Simulation summary

Q: What does DFT (PBE) give for Y₃Pt₂Ga₉ in Immm (under biaxial strain of +0.5% in the (100) plane)?
A: The distance from platinum to the furthest atom in its first coordination sphere is 2.644 Å and the relative change in the (100) interplanar spacing is -0.352 %.

Task: estimate the DFT (PBEsol) result for Pt₁₀HgPbSi₂ in Pmmm (under biaxial strain of -1.5% in the (100) plane).
Answer: distance from platinum to the furthest atom in its first coordination sphere 2.926 Å and relative change in the (100) interplanar spacing 1.958 %

Task: estimate the DFT (r2SCAN) result for Pt5Se4 in P21/c (-3% biaxial strain in the (001) plane).
Answer: distance from platinum to the furthest atom in its first coordination sphere 2.690 Å and relative change in the (001) interplanar spacing 3.064 %

Task: estimate the DFT (PBE) result for CoPtSi₂ in P2₁ (under biaxial strain of -2% in the (001) plane).
Answer: distance from platinum to the furthest atom in its first coordination sphere 3.073 Å and relative change in the (001) interplanar spacing 3.719 %

Q: What does DFT (PBEsol) give for Cs2Pt3S2Se2 in Fmm2 (+1.5% uniaxial strain along [100])?
A: The distance from platinum to the furthest atom in its first coordination sphere is 2.465 Å and the mean transverse normal strain is -0.549 %.

Task: estimate the DFT (PBE) result for PtNiSi₂ in Pmc2₁ (under biaxial strain of -0.8% in the (100) plane).
Answer: distance from platinum to the furthest atom in its first coordination sphere 2.814 Å and relative change in the (100) interplanar spacing 0.912 %

Q: What does DFT (PBEsol) give for IrPt₂NiSi₄ in Pm (under biaxial strain of +1% in the (010) plane)?
A: The distance from platinum to the furthest atom in its first coordination sphere is 2.912 Å and the relative change in the (010) interplanar spacing is -1.294 %.

Q: What does DFT (PBEsol) give for ordered PtGe₀.₅Si₀.₅ in Pmn2₁ (under biaxial strain of +1% in the (010) plane)?
A: The distance from platinum to the furthest atom in its first coordination sphere is 3.017 Å and the relative change in the (010) interplanar spacing is -1.110 %.